DFT results

3C-SiC (F-43m), Cr on Si's site, charge +2, no free-carrier scattering, 1e20 defects/cm³
functional: r2SCAN + T-matrix and Boltzmann transport
remark: this method missed its lab check on dopants that give free carriers; the defect's scattering is probably a little low; may not be converged in the phonon mesh
κ_L at 200 K: 439 W/(m·K)
κ_L at 400 K: 212 W/(m·K)
κ_L at 600 K: 145 W/(m·K)